Calculated properties

compound	space group	system	theory	remark	result
single Mo adatom on monolayer h-BN	-	-	HSE06//r2SCAN+rVV10	the same calculation in r2SCAN+rVV10 missed its lab check on barriers	hopping diffusion barrier in the easiest direction 0.002 eV
InGaZnO4 (IGZO)	P2/m	zinc-site magnesium complexed with gallium-site silicon, row-ordered Ga/Zn, charge state +1	r2SCAN meta-GGA	-	Bader charge of O (one atom 0.8 Å from the defect's centre) -1.57 e; Bader charge of O (one atom 2.3 Å from the defect's centre) -1.49 e; Bader charge of O (one atom 2.4 Å from the defect's centre) -1.49 e; Bader charge of O (one atom 2.5 Å from the defect's centre) -1.34 e; Bader charge of O (one atom 2.6 Å from the defect's centre) -1.37 e; Bader charge of O (one atom 2.8 Å from the defect's centre) -1.34 e
NH2/NH-terminated a-Si3N4 (4.3 NH2 nm⁻², 4.3 NH nm⁻²)	-	surface N atom (bonded to N and 2 Si; 3.0 Å below the adsorbate-free surface's top heavy atom) beside reacted F2 (split into 2 × F (on Si)), θ = 0.86 nm⁻²	r2SCAN+rVV10	one small patch, and a learned potential made the glass; the surface is metastable, as it has a lower form; other products may be lower	bond length N-N 1.43 Å; shortest bond length N-Si 1.72 Å; longest bond length N-Si 1.74 Å
AlCl3 adsorbed on OH-terminated amorphous Ta2O5 (4.7 OH nm⁻²)	-	associative (non-dissociative) adsorption at 0.79 nm⁻²	ωB97M-V//r2SCAN+rVV10	not checked against measurements; partly dissociated, with a bond stretched by over 18%; one small patch, and a learned potential made the glass; counts from the monomer, though the vapour can be largely dimers; the surface is metastable, as it has a lower form	adsorption energy (negative if bound) -2.67 eV
AlN(0001) surface terminated by NH2 on three quarters of the top Al and by NH3 on the remaining quarter	-	reaction Ru(chd)(CO)3 → Ru(chd)(CO)2* + CO (Ru(chd)(CO)3 = tricarbonyl(1,3-cyclohexadiene)ruthenium), 1.00 nm² surface unit cell	ωB97M-V//r2SCAN+rVV10	r2SCAN+rVV10 missed its lab check on barriers; the polar slab has an unscreened field	activation barrier (from the adsorbed state) 2.03 eV; transition-state energy (relative to the separated reactants) 1.34 eV
gaseous ScFCl2⁺	-	doublet, cation of: dichlorofluoroscandium	ωB97X-D3(BJ)	-	zero-point energy 0.121 eV
gas-phase reaction Ti(tBu)4 → TiH(tBu)3 + Me2C=CH2	-	-	r2SCAN-D4//PBE0-D3(BJ)	not checked against measurements	reaction enthalpy at 298 K 95.8 kJ/mol
Ti (titanium)	P63/mmc	γ-line for a rigid shift of 1/3[2-1-10] on the (0001) plane	r2SCAN meta-GGA	not checked against measurements; this method probably overstates the magnetism	unstable stacking fault energy (relaxed only along the normal) 508 mJ/m²; fraction of the slip at the energy's maximum (relaxed only along the normal) 0.5; greatest restoring stress (relaxed only along the normal) 6.97 GPa
two-atom system of uncharged Nb and I in free space	-	for the lowest-energy unrestricted determinant found	scalar-relativistic r2SCAN	-	expectation value of S² (1.4 Å apart) 2.01; expectation value of S² (1.5 Å apart) 1.01; expectation value of S² (1.6 Å apart) 1.01; expectation value of S² (1.8 Å apart) 6.02; expectation value of S² (2 Å apart) 6.02; expectation value of S² (2.2 Å apart) 6.02
OH-terminated amorphous SiO2 (4.1 OH/nm²)	-	reaction O-H* + O-WCl4* → (O)2WCl3* + HCl (later ligand exchange; following O-H* + WCl5 → O-WCl4* + HCl; the grafted W is bonded to one O and one OH of the surface), surface cell area 1.45 nm²	rev-vdW-DF2//r2SCAN+rVV10	r2SCAN+rVV10 missed its lab check on barriers; a higher saddle may lie on the way; a lower path may exist; one patch of a glass that a learned potential made	activation barrier 0.64 eV; reverse barrier (from the adsorbed products) 0.04 eV; overall barrier (largest rise from any state to a later one, desorption included) 0.98 eV
gaseous Ni(O2CH)2	-	name: bis(formato)nickel	ωB97M-V//ωB97X-D3(BJ)	a ground state's spin is unsure	Ni 3d share of the orbital emptied by vertical ionization 92 %; O 2p share of the orbital emptied by vertical ionization 8 %; root-mean-square radius of the orbital emptied by vertical ionization 0.9 Å
amorphous Al2O3 with 7.2 OH per nm²	-	Mo(CO)6 adsorbed on a full inhibitor layer of aniline (bound by aniline + OH* → C6H6N* + H2O; 4.5 per nm²), less one molecule per cell,, 1.11 nm² cell	r2SCAN+rVV10	one patch of a glass that a learned potential made; the slab has a lower form	shortest distance from the molecule's O to an inhibitor's H 2.48 Å; height of the precursor's Mo above the undisturbed layer's top heavy atom 2.5 Å; net Bader charge of the adsorbed molecule -0.03 e
zinc-blende SiGe	F-43m	P on Ge's site next to a vacancy of Si, an ordered alloy, charge -2, spin 1/2, about Cs symmetry, nucleus: Si with 4 Ge at 2.41 to 2.47 Å, 2.47 Å from the atom with the most spin, mean of 2 alike	HSE06 hybrid DFT	the isotropic part lacks core polarization	isotropic ²⁹Si hyperfine coupling a -60.3 MHz; axial ²⁹Si hyperfine coupling b (A∥ = a + 2b) -7.41 MHz
[CuI(H2O)3] in water	-	distorted tetrahedral, singlet	B3LYP-D4/C-PCM with no outer waters	-	highest harmonic wavenumber 3838 cm-1
two-atom system of uncharged Ne and Lu in free space	-	zero of energy at infinitely separated atoms, lowest electronic state obtained	scalar-relativistic LDA	not checked against measurements	interaction energy (0.25 Å apart) 6798.2 eV; interaction energy (0.3 Å apart) 4387.2 eV; interaction energy (0.35 Å apart) 2907.2 eV; interaction energy (0.4 Å apart) 1994.9 eV; interaction energy (0.45 Å apart) 1415.0 eV; interaction energy (0.5 Å apart) 1027.6 eV
HfF4(100) with one added HfF4 unit	-	reaction Hf(acac)2* + F* + Hacac(g) → Hf(acac)3* + HF(g) at the added Hf atom (originally bonded to 6 F), 1.52 nm² cell	rev-vdW-DF2//r2SCAN+rVV10	not checked against measurements; a state may be metastable; crowded by its periodic images	reaction energy of the ligand's uptake -0.09 eV
HfO2:Gd,Sc (P21/c monoclinic), Gd on 3.12% and Sc on 3.12% of cation sites, compensating vacancies on 1.56% of O sites	-	zero stress, one Hf30GdScO63 special quasirandom structure (SQS)	r2SCAN+rVV10	not checked against measurements	mean optical permittivity 4.54
monoclinic HfO2	P21/c	interstitial H next to interstitial O, charge 0, spin 1/2, about C1 symmetry, nucleus: O with 1 H at 0.97 Å and 3 Hf at 2.26 to 2.38 Å, part of the defect, 2.02 Å from the atom with the most spin	PBEsol on HSE06 geometries	this charge is never the stable one	isotropic ¹⁷O hyperfine coupling a -57.9 MHz; axial ¹⁷O hyperfine coupling b (A∥ = a + 2b) -44.9 MHz; quadrupole coupling eQVzz/h of ¹⁷O 4.33 MHz; net spin on the atom (in its Voronoi cell) 0.260 electrons
Te-site Cl in free-standing GaTe single layer	-	-	HSE06 hybrid DFT	such sites, shapes and spins missed their lab check	net spin moment (charge +1) 0.0 μB; distance from the Cl atom to its nearest neighbour, Ga (charge +1) 2.62 Å; Bader charge of the Cl atom (charge +1) -0.68 e; net spin moment (charge 0) 1 μB; distance from the Cl atom to its nearest neighbour, Ga (charge 0) 2.43 Å; Bader charge of the Cl atom (charge 0) -0.66 e
4H-silicon carbide	-	carbon monovacancy complexed with a hydrogen interstitial defect, 4H polytype, charge 0, spin 1/2, on the quasi-cubic site of C, about Cs symmetry, nucleus: Si with 4 C at 1.88 to 1.91 Å, 6.25 Å from the atom with the most spin	HSE06 hybrid DFT	-	net spin on the atom (in its Voronoi cell) 0.013 electrons; net s spin on the atom (in its PAW sphere) 0.002 electrons; net p spin on the atom (in its PAW sphere) 0.005 electrons; net d spin on the atom (in its PAW sphere) 0.002 electrons
Zr (zirconium)	P63/mmc	vacancy-mediated migration of titanium, on the Zr sublattice, in a pair with one Zr vacancy	r2SCAN meta-GGA	this method missed its lab check on differences between solutes	activation energy of diffusion with equilibrium vacancies 3.09 eV; activation energy of diffusion at a fixed vacancy concentration 0.80 eV
a free-standing (001) film of 3 cation layers cut from tetragonal (P42/nmc) Hf0.5Zr0.5O2	-	indexed on a 3.6 × 3.6 × 5.2 Å cell, Hf and Zr in alternate planes, bare	r2SCAN+rVV10	not checked against measurements	mean cation Bader charge in cation layer 1 (counted from the surface, mean of both faces) 2.59 e; mean cation Bader charge in cation layer 2 (counted from the surface, mean of both faces) 2.65 e
0.25 ML O(fcc)/Ir(111)-(2×2)	-	C atom (bonded to H and 2 C, and to Ir of the surface; C-C 1.42 to 1.49 Å, C-surface Ir 2.23 Å) of intact adsorbed pyrrole, θ = 0.98 nm⁻²	r2SCAN on r2SCAN+rVV10 geometries	a bond of the surface opens	Bader charge of C (ground state) -0.10 e; Bader charge of C (with the core hole, counting its charge) -1.15 e; adsorbate's gain of Bader electrons with the core hole (which overstates the charge transfer) 0.86
tetragonal (P42/nmc) ZrO2 with Mo on 12.5% of the cation sites and compensating vacancies on 6.25% of the cation sites	-	stress-free, one quasi-random Zr26Mo4O64 cell	HSE06 hybrid DFT	not checked against measurements; the tetragonal cell is distorted, and is tetragonal only on average	theoretical band gap (counting any defect levels) 3.94 eV
shorted metal-ferroelectric-metal structure of Pca2_1 HfO2(001) with B-terminated TiB2(0001) as top and bottom electrodes	-	single-domain film of 8 cation layers, sharp interfaces, TiB2 (AlB2 structure) strained to the film lattice, P relative to cubic fluorite	r2SCAN+rVV10	not checked against measurements	lower principal strain of the electrode to fit the film (positive if tensile) -0.5 %; higher principal strain of the electrode to fit the film (positive if tensile) -0.3 %
SiCl2F* → SiCl2* + F* on the Si-terminated (10-11) surface of hexagonal MoSi2	-	-	optB88-vdW//rev-vdW-DF2	the same calculation in rev-vdW-DF2 missed its lab check	activation barrier from the adsorbed reactant 0.08 eV
bare Mo(110) slab	-	reaction MoCl5 → MoCl4* + Cl* at a full inhibitor layer of isopropanol (bound by iPrOH → C3H7O* + ½ H2; 3.9 per nm²), 1.54 nm² supercell, gas pressure 10 Pa	transition-state theory on rev-vdW-DF2//r2SCAN+rVV10	not checked against measurements; other bonds change too; the inhibitors move aside, over an unknown barrier; with estimated vibrations	log10 of the reverse rate constant in s⁻¹ (400 °C) 11.7; log10 of the forward rate per site in s⁻¹, ignoring the reverse reaction (400 °C) 4.1
Cl substituted for Si at the (211) twin boundary of C11b-type WSi2	-	substituted for Si where the boundary is most open, one solute atom per 0.85 nm² of grain boundary	r2SCAN meta-GGA	not checked against measurements	segregation energy from a substitutional site in bulk WSi2 (negative if bound) -1.93 eV
the reaction CCHC(C)CHC* → CCHCCHC* + C* on Ru(10-11)	-	-	RPBE//rev-vdW-DF2	not checked against measurements	reaction energy (each species adsorbed separately) -0.10 eV
a Si vacancy near the interface of SiO2 on the polar faces of 4H-SiC	-	0.7 Å into the 4H-SiC from interface 1, the Si face, (0001), of 4H-SiC against SiO2, at a site bonded to 3 C + 1 O	HISS	one site in one model; shallow levels aren't counted; the defect moves or rebonds away from this site; includes a wider rearrangement of the stack; its rebonding leaves an atom further out short of a bond; a broken-symmetry spin state	stable charge with the Fermi level at the VBM of 4H-SiC 2 e; stable charge with the Fermi level at the CBM of 4H-SiC -3 e
polar orthorhombic (Pca21) Hf0.5Zr0.5O2 with Gd on 6.25% of the cation sites and compensating vacancies on 1.56% of the O sites	-	(001) film at -2% biaxial strain, one quasi-random Hf15Zr15Gd2O63 cell	DFT-LDA	not checked against measurements	mean static permittivity (at fixed strain) 22.1; static permittivity normal to the film (at fixed strain) 24.6; mean optical permittivity 5.28; static permittivity along the long axis a (at fixed strain) 18.9; static permittivity along b (at fixed strain) 22.9; static permittivity along the polar axis c (at fixed strain) 24.6
the gas-phase dissociative ionization e⁻ + IrBr2 → IrBr + Br⁺ + 2 e⁻	-	-	B2GP-PLYP-D3(BJ)//ωB97X-D3(BJ)	not checked against measurements; includes a large, rough spin-orbit shift	thermochemical threshold energy at 0 K 15.06 eV